First-principles data

Cs2SiSe4 (space group C2/m, monoclinic)
functional: r²SCAN+rVV10
electron DOS mass mde: 2.9 m_0
CB effective density of states at 300 K: 1.3e+20 per cm³
E_CB2 − E_CB1: 0.13 eV
mh*: 1.2 m_0
hole density-of-states effective mass: 3.1 m_0
VB effective density of states at 300 K: 1.4e+20 per cm³

C17H16Br2N2 (space group P21, monoclinic)
functional: r²SCAN+rVV10
me* (8° from a*): 1.6 m_0
electron effective mass me* along the b direction: 3.9 m_0
electron effective mass at 8° from the c axis: 6.0 m_0

Zr4GeP (space group P4/mcc, tetragonal)
functional: r²SCAN
ΔEf: -0.98 eV per atom

Cs5PS4Cl2 (space group Amm2)
functional: r²SCAN+rVV10
splitting of the top two valence bands: 0.00 eV

CuNb2Te4 (space group C2/m)
functional: r²SCAN
reflectivity (450 nm): 47 %
reflectivity (550 nm): 44 %
reflectivity (633 nm): 41 %
reflectivity (650 nm): 41 %

TlCdTeBr (space group P3m1, trigonal)
functional: r²SCAN+rVV10 shifted to the HSE06 gap
n(E ⊥ c) at 589 nm: 2.90
refractive index along the c axis at 589 nm: 2.62

Tl2TiO3 (space group Pnma)
functional: r²SCAN
me*: 0.43 m_0

La3YAg2 (space group Pmc21, orthorhombic)
functional: r²SCAN
Y-site Vzz: -2.64 ×10²¹ V/m²
Y quadrupolar asymmetry parameter ηQ: 0.58